Compound & Space group & Case & Theory & Result \\
\hline
V4NbC3 & #194 & at 5 GPa & PBEsol & density of electronic states g(E) within roughly 0.4 eV on either side of the Fermi level 0.587 states/eV per atom \\
NbBGe2 & #160 & - & PBEsol & cell length a 3.191 Å; c-axis lattice parameter 20.48 Å; ρ 6.867 g/cm3; nearest-neighbor distance averaged over all atoms 2.371 Å \\
Ga6N5P & #156 & - & r2SCAN & cell length a 3.285 Å; c-axis lattice parameter 16.29 Å; ρ 5.665 g/cm3; nearest-neighbor distance averaged over all atoms 1.982 Å \\
AlP3N4 & #25 & - & PBE+D3(BJ) & V/N 11.3 Å³ per atom \\